Calculated properties

SG4 predicts that Nb4V2CN5 (space group P3m1, trigonal) has a density of states within about 0.4 eV of the Fermi level of 0.364 states/eV per atom.

HSEsol predicts that WMoRh2Co4 (space group Amm2, orthorhombic) has a density of states within about 0.4 eV of the Fermi level of 0.399 states/eV per atom, a spin polarisation near the Fermi level of 2.33 % and a largest spin moment on one atom of 1.629 μB.

BLYP gives Sn2SiGe5C2 (space group Cm, monoclinic) a density of states within about 0.4 eV of the Fermi level of 0.127 states/eV per atom.

DFT-r2SCAN predicts that Y5Co2Pt (space group Fmmm) has a density of states within about 0.4 eV of the Fermi level of 0.843 states/eV per atom.

r²SCAN+SOC predicts that germanium on the arsenic site (5-fold site) in Ca2Ni3As4 (space group P4mm, tetragonal) (substituted fraction x = 1/16) has a density of states within about 0.4 eV of the Fermi level of 0.507 states/eV per atom.

r²SCAN+D3(BJ)-ATM predicts that a neutral aluminum-site vacancy (5-fold site) in Sr2Pt4GaAl3 (space group P-4m2, tetragonal) (30-site supercell) has a density of states within about 0.4 eV of the Fermi level of 0.431 states/eV per atom.

DFT-PBEsol predicts that Ni2Pd3AuZn6 (space group I4mm, tetragonal) (remark: doubtful) has a density of states within about 0.4 eV of the Fermi level of 0.280 states/eV per atom.

DFT-r2SCAN predicts that fluorine on the nitrogen site in La7BiSb2N2 (space group I4/mmm, tetragonal) (dopant: F, 25%) has a density of states within about 0.4 eV of the Fermi level of 0.847 states/eV per atom.

DFT-HSE06 predicts that neutral gallium on the bismuth site in Ca2GaBi4 (space group I4/mmm, tetragonal) (28-site supercell) has a density of states within about 0.4 eV of the Fermi level of 0.383 states/eV per atom.

DFT (LDA) gives HfCoSi (space group Pnma) a density of states within about 0.4 eV of the Fermi level of 0.686 states/eV per atom.

WC predicts that RuWO5 (space group Pmma, orthorhombic) has a density of states within about 0.4 eV of the Fermi level of 0.196 states/eV per atom.

DFT-r2SCAN predicts that a neutral Pd interstitial in PdAu7 (space group Fm-3m) (32-atom cell) has a density of states within about 0.4 eV of the Fermi level of 0.288 states/eV per atom.

DFT-HSE06 predicts that Zr6FeZn (space group C2/m, monoclinic) has a density of states within about 0.4 eV of the Fermi level of 0.791 states/eV per atom, a spin polarisation near the Fermi level of -8.61 % and a largest spin moment on one atom of 2.527 μB.

r²SCAN+SOC gives tellurium on the antimony site in GaAlSb2 (space group C222, orthorhombic) (dopant: Te, 10%) a density of states within about 0.4 eV of the Fermi level of 0.367 states/eV per atom.

DFT-HSE06 predicts that lead on the aluminum site in Ti2AlC MAX phase (space group P63/mmc, hexagonal) (dopant: Pb, 5.56%) has a density of states within about 0.4 eV of the Fermi level of 0.273 states/eV per atom.

DFT-r2SCAN predicts that Hf5W (space group Cmmm, orthorhombic) has a density of states within about 0.4 eV of the Fermi level of 1.007 states/eV per atom.

DFT-HSE06 gives a neutral O vacancy (site 1 of 2) in BaMoO3 (space group P63/mmc) (40-atom cell) a density of states within about 0.4 eV of the Fermi level of 0.332 states/eV per atom.

DFT-r2SCAN gives Ru substituting for Co in HfTiMoCo (space group F-43m) (1 in 8) a density of states within about 0.4 eV of the Fermi level of 0.907 states/eV per atom.

DFT-HSE06 gives a neutral silicon-site vacancy (site 2 of 4) in Ti5Nb5Si6 (space group Cm, monoclinic) (48-site supercell) a density of states within about 0.4 eV of the Fermi level of 0.537 states/eV per atom.

DFT-r2SCAN predicts that gallium on the germanium site in BaMg2Zn2Ge2 (space group R-3m, rhombohedral) (substituted fraction x = 1/8) (remark: doubtful) has a density of states within about 0.4 eV of the Fermi level of 0.241 states/eV per atom.

DFT (LDA) gives neutral cobalt on the silicon site in CoNi3Si8 (space group Fmmm, orthorhombic) (24-site supercell) a density of states within about 0.4 eV of the Fermi level of 0.342 states/eV per atom, a spin polarisation near the Fermi level of -20.51 %, a net spin moment of the cell of 1.958 μB and a largest spin moment on one atom of 1.374 μB.

r²SCAN+SOC gives a neutral Hf-on-Ti antisite (site 1 of 4) in HfZrTi4N6 (space group P3m1) (48-atom cell) a density of states within about 0.4 eV of the Fermi level of 0.387 states/eV per atom.

DFT-r2SCAN gives a neutral N vacancy in MgRh2NiN (space group P4/mmm) (30-atom cell) a density of states within about 0.4 eV of the Fermi level of 0.717 states/eV per atom.

vdW-DF-cx gives Hf substituting for Zr in ZrNbV4 (space group F-43m) (1 in 4) a density of states within about 0.4 eV of the Fermi level of 1.580 states/eV per atom.

BLYP predicts that La5TlSe4 (space group I4/m, tetragonal) has a density of states within about 0.4 eV of the Fermi level of 0.556 states/eV per atom.

MGGAC predicts that gold on the silver site (site 3 of 3) in AgAl (space group P3m1, trigonal) (dopant: Au, 8.33%) has a density of states within about 0.4 eV of the Fermi level of 0.261 states/eV per atom.

GFN1-xTB (tight binding) gives a neutral oxygen-site vacancy (site 1 of 3) in Ti4CO5 (space group P-1, triclinic) (30-site supercell) a density of states within about 0.4 eV of the Fermi level of 1.397 states/eV per atom.

DFT-PBEsol predicts that a neutral hafnium-site vacancy in HfCo3Al2 (space group P-3m1, trigonal) (36-site supercell) has a density of states within about 0.4 eV of the Fermi level of 0.632 states/eV per atom, a net spin moment of the cell of 0.000 μB and a largest spin moment on one atom of 0.000 μB.

DFT-r2SCAN predicts that Ba2PdAuAl4 (space group Amm2, orthorhombic) has a density of states within about 0.4 eV of the Fermi level of 0.469 states/eV per atom.

DFT-PBEsol predicts that Sc6HfZr (space group Pmm2, orthorhombic) has a density of states within about 0.4 eV of the Fermi level of 1.494 states/eV per atom, a shear modulus (Hill average) of 38.90 GPa, a Young's modulus (Hill average) of 98.09 GPa, a highest zone-centre vibration of the computed cell of 216.4 cm⁻¹, an energy of mixing from Sc3Zr and Sc3Hf in the Pmmn structure of 0.411 meV/atom and a Poisson's ratio (Hill average) of 0.261.

r²SCAN+rVV10 predicts that a neutral ruthenium-site vacancy in CaRuFeSi2 (space group I-4m2, tetragonal) (25-site supercell) (remark: doubtful: the cells may be in different spin or electronic states, so their differences needn't come from the stated change) has a density of states within about 0.4 eV of the Fermi level of 0.584 states/eV per atom.

r²SCAN+D3(BJ)+SOC gives bismuth on the tellurium site (site 4 of 4) in HfSnS2Te2 (space group P3m1, trigonal) (substituted fraction x = 1/12) a density of states within about 0.4 eV of the Fermi level of 0.307 states/eV per atom.